{"formula": "V3Al", "sg": "P4/mmm", "xc": "r2SCAN", "density ρ [g/cc]": 5.463, "mean NN distance [Å]": 2.617, "a-axis lattice constant [Å]": 4.094, "lattice parameter c [Å]": 3.261, "shortest V–X distance (X any atom) [Å]": 2.617}
{"formula": "tetragonal Al2Ir2FeMnTa2", "sg": "No. 115", "xc": "PBEsol+DMFT", "largest local d moment surviving at long times in the paramagnet [Bohr magnetons]": 1.035, "largest equal-time local magnetic moment of any d shell [Bohr magnetons]": 1.869, "mass enhancement factor": 2.639}
{"formula": "FeCo2Ni", "sg": "I-4m2", "case": "-0.8% biaxial strain in the (001) plane", "xc": "HISS", "calculated band gap [eV]": 0.0}
{"formula": "rhombohedral Ni9YLa2", "sg": "No. 166", "case": "+2.25% shear strain between [0001] and [1-100]", "xc": "PBEsol", "DOS near E_F (about ±0.4 eV) [states/eV per atom]": 0.963, "E_strained − E_unstrained [meV/atom]": 1.103, "shearing stress (τ) [GPa]": 1.086}